DFT results

According to DD-RSH-CAM, a substitutional La impurity at the Cd site in wurtzite cadmium sulfide has a nearest-neighbour distance dNN of La (neighbour: S), charge +1 of 2.72 angstrom and a La dopant offset from the lattice site at q = +1 of 0.49 angstrom.
According to r²SCAN+rVV10, a single Ru atom adsorbed on a suspended 2H-MoTe2 monolayer (remark: the same atoms are lower as another defect; not checked against measurements) has a binding energy of the free neutral atom to the sheet (positive if bound) of 2.71 eV.
According to r²SCAN, Ru on one Al site paired with F displaced from the center of a second, vacant Al site in aluminum (Al) (space group No. 225) (108-site supercell, 3.37 Å apart, on lattice sites 3.99 Å apart, sharing 2 host neighbours, F beside 3 Al) has a minimum F-Al distance of 1.93 angstrom and a displacement of F from the ideal lattice site of 1.53 angstrom.
At the r²SCAN level, an O atom (bonded to 1 In, 1 Ga and 1 Zn; 3.99 Å from the defect) at interstitial H (charge -1; as a hydroxyl; nearest metals Ga at 2.2 Å, In at 2.5 Å, Zn at 2.6 Å, Ga at 2.7 Å and Ga at 2.8 Å) in amorphous phase of InGaZnO4 (3 K/ps quench) (remark: not checked against measurements; a learned potential made the glass; it may ionize in a larger cell; metals trap two of the electrons, and in HSE06 such forms are almost never as stable as charge +1; includes a lasting rearrangement of the glass; without the cell's charged background, about 0.2 eV higher per unit of positive charge; with the core hole its sign may differ) shows an initial-state O 1s binding energy relative to the average for oxygen in the defect-free film of -0.15 eV and an initial-state O 1s core-level shift (CLS) from the same atom's binding energy in the pristine structure of 0.09 eV.
According to optB88-vdW//rev-vdW-DF2, the reaction CH3NCH* → CH2NCH* + H* on Si-terminated TaSi2(10-12) (remark: the same calculation in rev-vdW-DF2 missed its lab check) has an Ea from the adsorbed reactant of 1.31 eV.
According to rev-vdW-DF2 on r²SCAN+rVV10 geometries, one Rh atom on free-standing graphene with a single C vacancy under 2% biaxial tensile strain (remark: not checked against measurements; leaving the opening costs more) has a penetration barrier through the sheet from the landing site of 2.88 eV.
At the GGA-PBEsol level, the CsCl-type RuAl(110) / 7.9 Si atoms per nm² / CsCl-type RuAl(110) junction (listed from the bottom up, close-packed rows parallel) (remark: the same calculation in r2SCAN missed its lab check; an idealized interface; the parted faces rebuild) shows a lowest work of separation over all cuts of 4.33 J m-2.
According to HSE06 on r²SCAN+rVV10 geometries, a freestanding (101)-oriented nonpolar Pbcn Hf0.5Zr0.5O2 thin film with a thickness of 5 cation layers (indexed on a 4.9 × 5.7 × 5.2 Å cell, Hf and Zr in alternate planes, bare) (remark: not checked against measurements) has a ΔE_bulk of the parent phase relative to the m-phase (P21/c) of 84.1 meV per cation.